With r2SCAN+D4, we obtain for Cs<sub>2</sub>AuCuTe<sub>2</sub> (space group C2/m, no. 12) (remark: doubtful) a hole conductivity effective mass (directional harmonic mean) of 0.436 m_e. With HSE06+BSE, we obtain for Li2MnBr2Cl2 (space group Cmmm) (1 + 1 superlattice) an E<sub>b</sub>^exc of the direct-exciton ground state of 1.155 eV, an E<sub>opt</sub> (first bright exciton) of 4.868 eV and a refractive index at λ = 589 nm from the Bethe–Salpeter equation of 1.876. With r2SCAN+rVV10, we obtain for 1T-chromium ditelluride a N(E) within ~0.4 eV of E<sub>F</sub> of 0.467 states/eV per atom, a spin polarization ratio near the Fermi energy of 30.96 %, a maximum site-projected spin moment of 3.072 Bohr magnetons and an orbital moment m<sub>orb</sub> of the most strongly magnetic element of 0.005 Bohr magnetons. Calculations on CsKCAs2 (space group C2/m) (4 + 4 superlattice) with PBEsol yield a formation energy of 0.1 eV atom⁻¹. Calculations on HfPdRuCu (space group P4/mmm, no. 123) ((2+2) SL) with PET-OMAD-S (machine-learned potential) yield a formation energy of -0.5 eV atom⁻¹. Calculations on SmInSe<sub>2</sub> (space group R-3m, no. 166) with PBEsol yield a computed bandgap energy of 0.0 eV. With PET-MAD-S 1.6 (machine-learned potential), we obtain for Zr<sub>2</sub>Nb<sub>2</sub>AlGa (space group P4mm, no. 99) ((1+1) SL) a V/N of 19 Å^3/atom. Calculations on Mg<sub>2</sub>Ag<sub>2</sub>AsP (space group P4mm, no. 99) ((3+3) SL) with LDA (remark: doubtful: it includes the strain energy of another functional's geometry) yield a formation energy of -0.3 eV atom⁻¹. With MACE-MPA-0 (machine-learned potential), we obtain for CrFeCoRu (space group I-4m2, no. 119) ((3+3) SL) a V/N of 12 Å^3/atom. Calculations on a sheet of NbS2H with r2SCAN+D3(BJ) yield an electron affinity χ of 4.3 eV. Calculations on SnGeS<sub>4</sub> (space group I-4, no. 82) ((1+1) SL) with WC yield a V/N of 25 Å^3/atom. With rVV10, we obtain for C49 zirconium disilicide a N(E) within ~0.4 eV of E<sub>F</sub> of 0.282 states/eV per atom. Calculations on Co<sub>2</sub>GaGe (space group Fm-3m, no. 225) with RPA@PBEsol (remark: doubtful: it includes the strain energy of another functional's geometry) yield a formation energy of -0.1 eV atom⁻¹. With PBEsol, we obtain for V<sub>2</sub>CrAl (space group P4<sub>2</sub>/mmc, no. 131) a computed bandgap energy of 0.0 eV. With r2SCAN, we obtain for LaCoNi (space group Imma) a total magnetic moment per atom of 0.3 μ_B/atom. Calculations on Pd<sub>3</sub>Cd (space group P6<sub>3</sub>/mmc, no. 194) with r2SCAN yield a formation energy of -0.3 eV atom⁻¹.